With r²SCAN, we obtain for hexagonal GaN in #186 (B4 structure, biaxial tension with ε_xx = ε_yy and σ_zz = 0, z ⊥ (10-10)) (remark: not checked against measurements; in r2SCAN an instability sets in before the peak) an ideal biaxial strength (first peak of the true stress) of 33.6 GPa, an engineering biaxial strain at the peak stress of 16 % and a ratio of the ideal strength to the biaxial modulus of 0.084.
With r2SCAN-D4//ωB97X-D3(BJ), we obtain for the gas-phase dissociative electron attachment e⁻ + CF3COMe → CF3 + CH3CO⁻ (parent molecule: 1,1,1-trifluoroacetone) (remark: not checked against measurements) a thermochemical threshold energy at 0 K of 3.05 eV.
Calculations on a surface Al atom (bonded to 4 O, and to F of the adsorbate; 2.4 Å below the adsorbate-free surface's top heavy atom) beside intact adsorbed MoF6 on amorphous Al2O3 with 7.2 OH per nm² (coverage 0.90 per nm²) with PBEsol ΔSCF on r2SCAN+rVV10 geometries (remark: its lab check passed, but had no case like this; one small patch, and a learned potential made the glass; the surface is metastable, as it has a lower form; includes a rearrangement of the slab; its calibration, in a metal, may not carry over; at best metastable, as a reacted form is lower; a bond of the surface opens) yield a core-level Al 2p3/2 binding energy (from the vacuum level of the adsorbate-free surface, calibrated to one measured line) of 79.88 eV.
With ωB97X-D3(BJ), we obtain for gaseous ZrMeCl2 (name: dichloro(methyl)zirconium) a Zr-C distance of 2.197 Å, a Zr-Cl distance (center to ligand) of 2.347 Å, a C-Zr-Cl angle of 116 degrees and a Cl-Zr-Cl angle of 128 degrees.
With LDA, we obtain for wurtzite Al0.67Sc0.33N alloyed with B at 8.33% of the cation sites ((0001) film, in-plane biaxial strain +3%, a single quasi-random Al28Sc16B4N48 configuration) (remark: not checked against measurements) a lattice constant a of 3.326 Å and a lattice constant c of 4.588 Å.
With r²SCAN, we obtain for an O atom (bonded to 2 Ga and 1 Zn at 1.85 to 1.93 Å) in non-crystalline InGaZnO4 (defect-free quenched configuration #5) (remark: such values missed their lab check; a learned potential made the glass) a quadrupole coupling C_Q of ¹⁷O of 5.76 MHz and a field-gradient asymmetry η of 0.57.
Calculations on the reaction Ru(EtCp)(dmpd)* → Ru(CH3C(CH)CHC(CH2)CH3)(EtCp)* + H* on Ru(0001) precovered with 1.3 dmpd per nm² (1.59 nm² cell, dmpd: 2,4-dimethylpentadienyl) with harmonic transition-state theory on RPBE//rev-vdW-DF2 (remark: may be too fast, as any rise to the separated fragments isn't counted; the reactant is unbound in this method, so this means little) yield a log10 of the forward rate constant in s⁻¹ (200 °C) of -4.4, a log10 of the forward rate constant in s⁻¹ (300 °C) of -1.4 and a log10 of the forward rate constant in s⁻¹ (400 °C) of 0.6.
Calculations on Rh_Si in β-Si3N4 (total magnetic moment 0 μB for q = +1 and 1 μB for q = 0) with HISS (remark: such values missed their lab check) yield a vertical emission energy if radiative (electron capture at charge +1) of 4.48 eV, a vertical photoionization energy (electron release from charge 0) of 6.03 eV, a vertical emission energy if radiative (hole capture at charge 0) of 0.59 eV and a vertical photoionization energy (hole release from charge +1) of 2.14 eV.
Calculations on B at the Σ5 (001) twist grain boundary in bcc Mo (1 solute atom per 0.99 nm²) with RPBE (remark: only its sign in r2SCAN was checked against measurements) yield a Rice-Wang change in the work of separation per solute atom (negative if embrittling) (solute at its most stable site on either fracture surface) of 0.41 eV.
With PBEsol, we obtain for tetragonal Ta2Se in #129 (at the r2SCAN equilibrium geometry) (remark: without dispersion, so weakly bound layers or chains may lie too far apart) a ballistic conductance per area (across the (001) plane) of 0.233 ×10¹⁵ S/m², a ballistic conductance per area (across the (100) plane) of 0.382 ×10¹⁵ S/m², a ballistic conductance per area (across the (110) plane) of 0.353 ×10¹⁵ S/m², a ballistic conductance per area (across the (101) plane) of 0.374 ×10¹⁵ S/m² and a ballistic conductance per area (across the (111) plane) of 0.354 ×10¹⁵ S/m².
Calculations on a freestanding 1.18-nm-diameter nanowire oriented along the [0001] direction of hexagonal MoP in #187 (24 atoms per unit cell, composition Mo12P12, T = 300 K, transport along the wire axis) with PBEsol + non-self-consistent spin-orbit coupling on rescaled r2SCAN geometries (remark: not checked against measurements) yield a ballistic conductance of 10.2 G₀, a ballistic conductance per cross-sectional area of 0.739 ×10¹⁵ S/m², a ratio to the bulk's ballistic conductance per area of 0.976 and a ratio to the bulk's conductivity (at the same constant relaxation time) of 0.587.
With r2SCAN with semicore states, we obtain for an In atom (bonded to 5 O at 2.06 to 2.18 Å) in amorphous In-Ga-Zn oxide (In:Ga:Zn = 3:1:1) (defect-free, quenched sample 1) (remark: such values missed their lab check, which had only other elements; a learned potential made the glass) a quadrupole coupling C_Q of ¹¹⁵In of -230 MHz.
Calculations on Al_i in cubic Dy2O3 with HSE06 yield a distance from the Al atom to its nearest neighbour, O (charge +3) of 1.74 Å, a distance from the Al atom to its nearest neighbour, O (charge +2) of 1.73 Å, a distance from the Al atom to its nearest neighbour, O (charge +1) of 1.83 Å, a distance from the Al atom to its nearest neighbour, O (charge 0) of 1.85 Å and a distance from the Al atom to its nearest neighbour, O (charge -1) of 1.81 Å.
With B3LYP-D4/C-PCM with 12 explicit outer waters, we obtain for aqueous [NiF2(H2O)4] (octahedral, triplet) a mean bond length from Ni to F of 2.038 Å, a mean bond length from Ni to water of 2.107 Å, a number of hydrogen bonds donated to the outer waters of 8 and a number of hydrogen bonds accepted from the outer waters of 7.
Calculations on Zr3Al3C5 in P63/mmc (r2SCAN structure) with LAK + Boltzmann transport with a constant mean free path (remark: the same calculation in r2SCAN missed its lab check; so anisotropic that a polycrystal's value can lie far from the mean; numerically unsure, as it hardly conducts in one direction) yield an ordinary weak-field Hall coefficient at 295 K (negative if electron-like) (field along a) of -4.87 ×10⁻¹⁰ m³/C, an ordinary weak-field Hall coefficient at 295 K (negative if electron-like) (field along c) of -6.40 ×10⁻¹⁰ m³/C and an ordinary weak-field Hall coefficient at 295 K (negative if electron-like) (averaged over directions) of -5.38 ×10⁻¹⁰ m³/C.
With harmonic transition-state theory on rev-vdW-DF2, we obtain for the reaction Sc(Me-amd)* + H* → Sc* + HMe-amd* on Al/Sc-terminated Al3Sc(111) (HMe-amd: N,N'-dimethylacetamidine, Me-amd: N,N'-dimethylacetamidinate) (remark: this method missed its lab check on barriers; the saddle is only one stage's, and another may be higher; the barrier may be too low, as DFT didn't follow the whole path; DFT didn't follow the whole path) a log10 of the forward rate constant in s⁻¹ (200 °C, per site at unit coverages) of -14.9, a log10 of the forward rate constant in s⁻¹ (300 °C, per site at unit coverages) of -10.3, a log10 of the forward rate constant in s⁻¹ (400 °C, per site at unit coverages) of -7.1 and a log10 of the backward rate constant in s⁻¹ (300 °C, per site at unit coverages) of 6.6.
With HSE06 on r2SCAN+rVV10 geometries, we obtain for a Pca2_1 Hf0.5Zr0.5O2 (001) slab in vacuum (6 cation layers) (polar c axis, layer-by-layer Hf/Zr ordering, NH2⁻ and H⁺ adsorbed on the positive and negative faces respectively, each at 1 per 26 Å²) (remark: this method missed its lab check; sensitive to the arrangement of H; the k-mesh can miss a band edge) an ionisation energy (from the bulk band edge, polarization's positive face) of 6.22 eV and an ionisation energy (from the bulk band edge, polarization's negative face) of 7.44 eV.
Calculations on N_O in zincite (ZnO) (total magnetic moment 1 μB for q = 0 and 0 μB for q = -1) with HSE06 + one-dimensional multiphonon theory (remark: this level is far from its measurements; from an extrapolated curve; other routes probably dominate; near or past the s-wave limit, so it only shows fast capture; depends on where the coupling is taken; such values missed their lab check badly, and real capture can be far faster) yield a direct multiphonon capture cross-section at 300 K (hole capture at charge -1) of 1.2e-15 cm², a direct multiphonon capture cross-section at 150 K (hole capture at charge -1) of 6.6e-16 cm², a direct multiphonon capture cross-section at 450 K (hole capture at charge -1) of 2.4e-15 cm², a direct multiphonon capture coefficient at 300 K (hole capture at charge -1) of 1.1e-08 cm³/s and an activation energy of the capture cross-section near 300 K (hole capture at charge -1) of 0.04 eV.
With ωB97M-V/C-PCM//B3LYP-D4, we obtain for Ge-Ge bond cleavage in Ge(GeH3)2F-GeH3 (a cluster model of germanium) by OH⁻ in aqueous solution (3 further explicit waters, etchant at 1 mol/L) (remark: this method missed its lab check) a Gibbs energy of the reactant complex relative to the separated reactants (25 °C) of 19.1 kJ/mol and a Gibbs energy of the product complex relative to the separated reactants (25 °C) of 13.3 kJ/mol.
Calculations on the reaction SiH3Cl(g) → SiH2Cl* + H* (dissociative adsorption) at neighbouring atoms of two dimers in one row (bare Si and bare Si) on clean Si(001)-2×1 (2.36 nm² cell) with rev-vdW-DF2//r2SCAN+rVV10 (remark: r2SCAN+rVV10 missed its lab check on barriers; the path was followed in a higher electronic state) yield an activation barrier (from the adsorbed state) of 0.31 eV, a transition-state energy (relative to the separated reactants) of -0.11 eV and a reverse barrier of 1.77 eV.
Calculations on H loss from C2H5* to give CH3CH* and H* on the N-terminated (10-11) facet of epsilon-TaN with optB88-vdW//rev-vdW-DF2 (remark: the same calculation in rev-vdW-DF2 missed its lab check) yield an activation barrier from the adsorbed reactant of 0.78 eV.
Calculations on a clean GaAs(110) slab (1.35 nm² supercell) with r2SCAN+rVV10 yield a highest occupied level of the slab (relative to vacuum) of -5.17 eV and a lowest unoccupied level of the slab (relative to vacuum) of -4.08 eV.
Calculations on one impact of a neutral 15 eV He atom on pristine tungsten (100) surface (normal impact, in-plane distance from the aim point 1.87 Å for outermost-layer W and 0.60 Å for W at depth 1.5 Å, sample at 0 K, depths referenced to the topmost host atom, negative outward) with r2SCAN molecular dynamics (remark: one trajectory, not a mean) yield a kinetic energy of the slab (at 15.4 fs) of 0.18 eV, a kinetic energy of the slab (at 18 fs) of 0.57 eV, a kinetic energy of the slab (at 24.5 fs) of 0.79 eV, a kinetic energy of the slab (at 30.6 fs) of 0.86 eV, a kinetic energy of the slab (at 38.5 fs) of 0.70 eV and a kinetic energy of the slab (at 43.5 fs) of 0.56 eV.
With HSE06 on r2SCAN+rVV10 geometries, we obtain for vacancy-compensated Er-doped HfO2 in the antipolar Pbca structure, 6.25% Er on cation sites, 1.56% V_O on O sites (unstressed, disorder represented by a single Hf30Er2O63 quasirandom cell) (remark: not checked against measurements; 4f levels left out) a highest filled level relative to the polar Pca21 phase's (aligned at the anions) of -0.13 eV and a lowest empty level relative to the polar Pca21 phase's (aligned at the anions) of 0.40 eV.
With HSE06 (partly with r2SCAN force constants) + T-matrix and Boltzmann transport, we obtain for Sn_Ga in cubic GaP (q = +1, n_def = 1 × 10²⁰ cm⁻³, no scattering by free carriers) (remark: the same calculation in r2SCAN missed its lab check on dopants that give free carriers) a lattice thermal conductivity at 300 K (with only the defect's mass change) of 62.9 W/(m K).
Calculations on the gas-phase protolysis MoH2Cp2 + CH3OH → MoH2(CH3O)Cp + CpH with ωB97X-D3(BJ) yield a reaction entropy at 298 K and 1 bar of 39.2 J/(mol K) and a zero-point contribution to the reaction enthalpy of -7.0 kJ/mol.
With PBE0-D3(BJ)//ωB97X-D3(BJ), we obtain for the gas-phase dissociative ionization e⁻ + InH3(NMe3) → InH3 + NMe3⁺ + 2 e⁻ (remark: not checked against measurements) a thermochemical threshold energy at 0 K of 8.45 eV.
Calculations on polar orthorhombic (Pca21) Hf0.5Zr0.5O2 with La on 6.25% of the cation sites and compensating vacancies on 1.56% of the O sites ((111) film at +1% biaxial strain, one quasi-random Hf15Zr15La2O63 cell) with PBEsol (remark: not checked against measurements) yield a lattice constant a of 5.289 Å, a lattice constant b of 5.082 Å and a lattice constant c of 5.120 Å.
With r²SCAN, we obtain for C_O in baddeleyite-type HfO2 (charge +4, at a 3-fold site of O, C1 symmetry, local vibrational mode: the 2nd highest of 3, mainly a stretch of O-C) (remark: its lab check passed, but had no case like this) a harmonic wavenumber of 1176 cm-1, a harmonic wavenumber (¹³C in place of ¹²C at the defect's C) of 1145 cm-1 and a harmonic wavenumber (¹⁸O in place of ¹⁶O at an O 1.33 Å from the defect's C) of 1158 cm-1.
Calculations on gaseous SiCl4(NHMe2) (name: tetrachloro(dimethylamine)silicon) with ωB97M-V without VV10//ωB97X-D3(BJ) yield a dipole moment of 6.43 D.
Calculations on interstitial Cl in amorphous In-Ga-Zn oxide (In:Ga:Zn = 3:2:1) (charge -1, as a chloride ion, with Cl bonded to Zn at 2.29 Å, Ga at 2.57 Å) with r²SCAN (remark: a learned potential made the glass) yield a highest harmonic wavenumber of the defect's atoms, with the host held of 276 cm-1 and a Bader charge of that Cl of -0.66 e.
With r2SCAN+rVV10 on r2SCAN geometries, we obtain for cleavage through a sheet of W on Al sites in the (111) plane of Al in Fm-3m (3.63 W per nm² or 1 per 4 primitive cells of the plane, neutral cell, cut between atomic planes 2.30 Å apart) (remark: not checked against measurements) a change in the rigid work of separation per W atom (from the pure crystal's) of 0.82 eV, a peak traction (in rigid separation, estimated at r2SCAN's peak opening) of 17.4 GPa and a relative change in the peak traction (from the pure crystal's, estimated at r2SCAN's peak opening) of 24.6 %.